DFT results

| crystal | system | functional | remark | result |
|---|---|---|---|---|
| cyclo[C(CHCH3)CHCHCHCH] adsorbed on Si-terminated IrSi(011) (axes b < a < c) | - | rev-vdW-DF2 | - | minimum bond length from adsorbed-species carbon to surface silicon 1.95 Å; minimum bond length from adsorbed-species carbon to surface iridium 2.41 Å; longest C–C bond in the adsorbed species 1.52 Å |
| COH on the Mo/Si-terminated (110) surface of tetragonal MoSi$_2$ | - | rev-vdW-DF2 | - | minimum bond length from adsorbed-species carbon to surface silicon 1.86 Å; minimum bond length from adsorbed-species carbon to surface molybdenum 2.59 Å; C–O bond length in the adsorbate 1.38 Å; O–H bond length in the adsorbate 0.98 Å |
| CH$_3$CH$_2$CH$_2$CH adsorbed on Si-terminated t-WSi$_2$(112) | - | rev-vdW-DF2 | - | minimum bond length from adsorbed-species carbon to surface silicon 1.91 Å; longest C–C bond in the adsorbed species 1.53 Å |
| SiCl$_3$CH$_2$CHCH$_2$ surface species on a NiSi$_2$(111) slab with silicon termination | - | rev-vdW-DF2 | - | minimum bond length from adsorbed-species carbon to surface silicon 1.95 Å; longest C–C bond in the adsorbed species 1.58 Å; C–Si bond length in the adsorbate 1.88 Å; Si–Cl bond length in the adsorbate 2.06 Å |
| CH$_3$C on a C54 TiSi$_2$(131) surface terminated by both Si and Ti atoms (indexed with a < b < c) | - | rev-vdW-DF2 | - | minimum bond length from adsorbed-species carbon to surface silicon 1.84 Å; minimum bond length from adsorbed-species carbon to surface titanium 2.05 Å; minimum bond length from adsorbed-species hydrogen to surface titanium 2.08 Å; C–C bond length in the adsorbate 1.49 Å; longest C-H bond length in the adsorbate 1.16 Å |
| adsorbed cyclo[C(CH$_2$CH$_3$)CH$_2$CH$_2$CH$_2$CH$_2$] on the Si-terminated CoSi$_2$(111) surface | - | rev-vdW-DF2 | - | minimum bond length from adsorbed-species carbon to surface silicon 1.98 Å; longest C–C bond in the adsorbed species 1.56 Å |
| CH$_3$C(CH$_2$)(CH$_3$)N surface species on a Mo$_3$Si(110) slab with silicon termination | - | rev-vdW-DF2 | - | minimum bond length from adsorbed-species carbon to surface silicon 1.94 Å; minimum bond length from adsorbed-species nitrogen to surface silicon 1.80 Å; minimum bond length from adsorbed-species nitrogen to surface molybdenum 2.13 Å; longest C–C bond in the adsorbed species 1.56 Å; C–N bond length in the adsorbate 1.50 Å |
| CH$_3$CHCH$_3$ on the Co/Si-terminated (100) surface of CoSi | - | rev-vdW-DF2 | - | minimum bond length from adsorbed-species carbon to surface silicon 1.96 Å; minimum bond length from adsorbed-species hydrogen to surface cobalt 1.83 Å; C–C bond length in the adsorbate 1.53 Å; C–H bond length in the adsorbate 1.16 Å |
| CH$_2$CCC* on Ni/Si-terminated NiSi(111) with Si* preadsorbed at 13.0 nm⁻² | slab area 1.16 × 10⁻¹⁴ cm² per cell | rev-vdW-DF2 | the surface itself rearranges | minimum bond length from adsorbed-species carbon to surface silicon 1.82 Å; longest C–C bond in the adsorbed species 1.48 Å; C–H bond length in the adsorbate 1.10 Å |
| CpH adsorbed on Si-terminated PtSi(011) (axes b < a < c) | - | rev-vdW-DF2 | - | minimum bond length from adsorbed-species carbon to surface silicon 1.94 Å; longest C–C bond in the adsorbed species 1.56 Å |
| CHNH2 adsorbed on Si-terminated ZrSi2(021) (axes c < a < b) | - | rev-vdW-DF2 | - | minimum bond length from adsorbed-species carbon to surface silicon 1.82 Å; minimum bond length from adsorbed-species carbon to surface zirconium 2.42 Å; minimum bond length from adsorbed-species nitrogen to surface zirconium 2.42 Å; C–H bond length in the adsorbate 1.09 Å; C–N bond length in the adsorbate 1.40 Å; longest N-H bond length in the adsorbate 1.03 Å |
| CH$_2$CH surface species on a NbSi$_2$(10$\bar{1}$2) slab with silicon termination | - | rev-vdW-DF2 | - | minimum bond length from adsorbed-species carbon to surface silicon 1.83 Å; minimum bond length from adsorbed-species carbon to surface niobium 2.29 Å; longest C-H bond length in the adsorbate 1.11 Å; C–C bond length in the adsorbate 1.47 Å |
| CF$_3$ on Si(100)-(2×1) with each dimer atom capped by a single H | not dissociated, surface concentration 0.85E14 cm-2 | r²SCAN+rVV10 | at best metastable, as a reacted form is lower in r2SCAN+rVV10; a bond of the surface opens | min. d(C–Si), adsorbate C to surface Si 1.96 Å; largest change in C–F bond distance upon adsorption 0.039 Å |
| C$_2$H$_5$ surface species on a TaSi$_2$(10$\bar{1}$2) slab with silicon termination | - | rev-vdW-DF2 | - | minimum bond length from adsorbed-species carbon to surface silicon 1.93 Å; minimum bond length from adsorbed-species carbon to surface tantalum 2.70 Å; minimum bond length from adsorbed-species hydrogen to surface tantalum 2.13 Å; longest C-H bond length in the adsorbate 1.14 Å; C–C bond length in the adsorbate 1.53 Å |
| CH$_3$CH$_2$CH/HfSi(210) (Si termination, lattice parameters b < c < a) | - | rev-vdW-DF2 | - | minimum bond length from adsorbed-species carbon to surface silicon 1.91 Å; minimum bond length from adsorbed-species carbon to surface hafnium 2.33 Å; minimum bond length from adsorbed-species hydrogen to surface hafnium 2.15 Å; longest C-H bond length in the adsorbate 1.15 Å; C–C bond length in the adsorbate 1.53 Å |